surface reaction CH2NH2_ads → CHNH2_ads + H_ads on single-crystal Ru(10-15) by r2SCAN+rVV10//rev-vdW-DF2 (remark: the same calculation in rev-vdW-DF2 missed its lab check) → forward activation barrier from the adsorbed reactant 0.65 eV
IrH(PF3)* → IrH* + PF3* on Si-terminated IrSi(011) (lattice parameters b < a < c) by RPBE//rev-vdW-DF2 (remark: a much lower path may exist; only an estimate, as no saddle converged) → forward activation barrier from the adsorbed reactant 1.93 eV
the reaction SiClOCH(CH2N(CH3)2)(CH3)* → SiOCH(CH2N(CH3)2)(CH3)* + Cl* on Ni/Si-terminated NiSi(010) (axes b < a < c) by RPBE//rev-vdW-DF2 (remark: the surface itself rearranges) → forward activation barrier from the adsorbed reactant 0.40 eV
the reaction Ru(C6H6)(chd)* → Ru(chd)* + C6H6* on Al-terminated RuAl(100), chd: 1,3-cyclohexadiene by rev-vdW-DF2 (remark: this method missed its lab check; only an estimate, as no saddle converged) → forward activation barrier from the adsorbed reactant 1.56 eV, transition-state level on the energy profile, with the gas-phase reactant as zero 0.93 eV
surface reaction CH3NH2_ads → CH2NH2_ads + H_ads on single-crystal Mo(321) by RPBE//rev-vdW-DF2 → forward activation barrier from the adsorbed reactant 0.86 eV, transition-state level on the energy profile, with the gas-phase reactant as zero 0.07 eV
elementary step cyclo[CCH2CHCHCHCHCH2CH]* ⟶ cyclo[CCH2CHCHCHCHCHCH]* + H* on the Al-terminated (001) facet of θ-phase CuAl2 by rev-vdW-DF2 (remark: this method missed its lab check) → forward activation barrier from the adsorbed reactant 0.96 eV
the reaction CH3C(CH3)CH3* → CH3C(CH2)CH3* + H* on N-terminated ε-TaN(10-11) by r2SCAN+rVV10//rev-vdW-DF2 (remark: the same calculation in rev-vdW-DF2 missed its lab check) → forward activation barrier from the adsorbed reactant 0.18 eV
NHNH* dissociation to NHN* and H* on the Mo/N termination of β-Mo2N(001) by rev-vdW-DF2 (remark: this method missed its lab check) → forward activation barrier from the adsorbed reactant 1.09 eV, transition-state level on the energy profile, with the gas-phase reactant as zero -2.53 eV
N,N'-dimethylacetamidinate (Me-amd) dissociation Al(Me-amd)(CH3)2* → Al(CH3)2* + Me-amd* on Al/Rh-terminated RhAl(110), Me-amd: N,N'-dimethylacetamidinate by r2SCAN+rVV10//rev-vdW-DF2 (remark: the same calculation in rev-vdW-DF2 missed its lab check; only an estimate, as no saddle converged) → forward activation barrier from the adsorbed reactant 0.11 eV, transition-state level on the energy profile, with the gas-phase reactant as zero -1.78 eV
Si3H8* → SiH3SiHSiH3* + H* on Si-terminated C54-TiSi2(111) with 10.3 Cl/nm² preadsorbed, 1.36 nm² surface supercell by optB88-vdW//rev-vdW-DF2 (remark: the same calculation in rev-vdW-DF2 missed its lab check on clean surfaces' barriers; the surface itself rearranges; the layer rearranges into a lower form than its reference; an adsorbed state may be short-lived; it may split as it lands; the layer has a lower arrangement that the search missed; counts from the reactant's rearranged layer; the top may be too high, as its layer is in a higher form than the reactant's; may include a further rebuilding of the surface) → forward activation barrier from the adsorbed reactant 2.09 eV
formation of Al(CH3CH(CH3)O)I* and I* from Al(CH3CH(CH3)O)I2* on the Al3Ti(110) surface terminated by aluminum by r2SCAN+rVV10//rev-vdW-DF2 (remark: the same calculation in rev-vdW-DF2 missed its lab check; the top lies below the separated reactants or products) → forward activation barrier from the adsorbed reactant 0.14 eV, transition-state level on the energy profile, with the gas-phase reactant as zero -2.91 eV
loss of one H atom from adsorbed N(CH3)3 to the surface, forming CH3N(CH2)CH3* and H*, on Al-terminated Al3Ta(110) by r2SCAN+rVV10//rev-vdW-DF2 (remark: the same calculation in rev-vdW-DF2 missed its lab check) → forward activation barrier from the adsorbed reactant 1.55 eV, transition-state level on the energy profile, with the gas-phase reactant as zero 0.38 eV
the reaction CH3CHCH* → CH3CCH* + H* on Co/Si-terminated CoSi2(110) by r2SCAN+rVV10//rev-vdW-DF2 (remark: the same calculation in rev-vdW-DF2 missed its lab check) → forward activation barrier from the adsorbed reactant 0.69 eV
SiH2F* dissociation to SiHF* and H* on Mo/Si-terminated t-MoSi2(110) by rev-vdW-DF2 (remark: this method missed its lab check) → forward activation barrier from the adsorbed reactant 0.34 eV
surface reaction CHCN_ads → CH_ads + CN_ads over Co(0001) by r2SCAN+rVV10//rev-vdW-DF2 (remark: the same calculation in rev-vdW-DF2 missed its lab check) → forward activation barrier from the adsorbed reactant 0.80 eV
CHCHCHC* → CCHCHC* + H* step on the Al-terminated γ-TiAl(110) slab by rev-vdW-DF2 (remark: this method missed its lab check) → forward activation barrier from the adsorbed reactant 0.61 eV
surface reaction CHOH_ads → HCO_ads + H_ads on single-crystal W(110) by r2SCAN+rVV10//rev-vdW-DF2 (remark: the same calculation in rev-vdW-DF2 missed its lab check) → forward activation barrier from the adsorbed reactant 0.69 eV
surface step Ir(CF3C(O)CC(CF3)O)(CO)2* → Ir(CO)2* + CF3C(O)CC(CF3)O* on the Ir(111) surface by RPBE//rev-vdW-DF2 (remark: the barrier may be far too high, as the path may not begin at the reactant's lowest pose) → forward activation barrier from the adsorbed reactant 0.36 eV
surface reaction Mo(OH)Cl4_ads → MoCl4_ads + OH_ads on Mo3Si(110), Si termination by r2SCAN+rVV10//rev-vdW-DF2 (remark: the same calculation in rev-vdW-DF2 missed its lab check) → forward activation barrier from the adsorbed reactant 0.41 eV
*SiCl2SiCl3 → *SiCl3 + *SiCl2 on the Si-terminated (111) facet of NiSi2 by RPBE//rev-vdW-DF2 (remark: further bonds break past the saddle) → forward activation barrier from the adsorbed reactant 0.89 eV
reaction AlH3(N(CH3)3)* → AlH2(N(CH3)3)* + H* on Al/Ni-terminated NiAl(110) precovered with 4.3 CO per nm², 0.94 nm² surface supercell by optB88-vdW//rev-vdW-DF2 (remark: the same calculation in rev-vdW-DF2 missed its lab check on clean surfaces' barriers) → forward activation barrier from the adsorbed reactant 0.16 eV, transition-state level on the energy profile, with the gas-phase reactant as zero -1.87 eV, difference in gas-referenced transition-state energy between the covered and clean surfaces (covered − clean) -0.16 eV
surface reaction CH3CHOH_ads → CH2CHOH_ads + H_ads on single-crystal Cu(111) by optB88-vdW//rev-vdW-DF2 (remark: the same calculation in rev-vdW-DF2 missed its lab check) → forward activation barrier from the adsorbed reactant 0.85 eV
dissociation step *RhCl(PF3)2 → *RhCl(PF3) + *PF3 on H/Rh(111) with 5.1 H atoms per nm² already on the surface, 1.57 nm² surface supercell by rev-vdW-DF2 (remark: this method missed its lab check on clean surfaces' barriers; it may split as it lands) → forward activation barrier from the adsorbed reactant 0.28 eV
reaction Mo((CH3)3CN)(N(CH3)2)* → Mo((CH3)3CN)* + N(CH3)2* on Si-terminated Mo5Si3(110) by rev-vdW-DF2 (remark: this method missed its lab check; a ligand is bound by another atom than usual; the barrier may be too low, as DFT didn't follow the whole path) → forward activation barrier from the adsorbed reactant 0.93 eV
reaction Ti(N(CH3)2)2(HCl)NCl* → Ti(N(CH3)2)2NCl* + HCl* on N/Ti-terminated TiN(100) by optB88-vdW//rev-vdW-DF2 (remark: the same calculation in rev-vdW-DF2 missed its lab check; the barrier may be far too high, as the path may not begin at the reactant's lowest pose; a reactant or product has no intact minimum) → forward activation barrier from the adsorbed reactant 0.80 eV
the reaction Ru(cyclo[C(CHCH3)CHCHCHCH])(EtCp)* → Ru(EtCp)* + cyclo[C(CHCH3)CHCHCHCH]* on Ru/Si-terminated CsCl-type RuSi(110) by rev-vdW-DF2 (remark: this method missed its lab check) → forward activation barrier from the adsorbed reactant 0.19 eV
loss of one H atom from adsorbed CH3CHCH to the surface, forming CH3CCH* and H*, on Si-terminated NbSi2(10-12) by r2SCAN+rVV10//rev-vdW-DF2 (remark: the same calculation in rev-vdW-DF2 missed its lab check) → forward activation barrier from the adsorbed reactant 0.66 eV
elementary step Al(acac)(CH3CH(CH2)CH3)2* → Al(CH3CH(CH2)CH3)2* + acac* over Al3Sc(111) with mixed Al/Sc termination, acac: acetylacetonate by r2SCAN+rVV10//rev-vdW-DF2 (remark: the same calculation in rev-vdW-DF2 missed its lab check; DFT didn't follow the whole path) → forward activation barrier from the adsorbed reactant 0.47 eV, transition-state level on the energy profile, with the gas-phase reactant as zero -1.23 eV
the reaction C2H5* → CH3CH* + H* on Si-terminated TaSi2(10-12) by optB88-vdW//rev-vdW-DF2 (remark: the same calculation in rev-vdW-DF2 missed its lab check) → forward activation barrier from the adsorbed reactant 0.77 eV
the reaction CH3NH* → CH3N* + H* on Al/Ir-terminated IrAl(110) by RPBE//rev-vdW-DF2 → forward activation barrier from the adsorbed reactant 0.94 eV